Calculated properties

r²SCAN run on tetragonal Mo2Rh9Zn [P4/mmm, No. 123] finished: optical dielectric constant (real part, 633 nm) = -9.2, Im(ε) at 633 nm = 64
r2SCAN+rVV10 run on monoclinic RaBiBS4 [C2/m, No. 12] finished: electron mass parallel to the b-axis = 0.20 m_0, electron mass 8° off the c-axis = 9.3 m_0, m_e* (8° from a*) = 29 m_0
r²SCAN run on orthorhombic HfRuP [Pnma, No. 62] finished: plasma energy = 2.82 eV, v_F,rms = 2.74 ×10⁵ m/s, ρ_0 × λ = 18.2 ×10⁻¹⁶ Ω m², lowest free-carrier plasma energy = 2.60 eV, largest intraband plasma frequency = 3.14 eV, product of resistivity and electron mean free path along the most favourable axis = 15.5 ×10⁻¹⁶ Ω m²
r2SCAN+rVV10 run on trigonal BaGaBi [P3m1, No. 156] finished: formation energy per atom = -0.74 eV per atom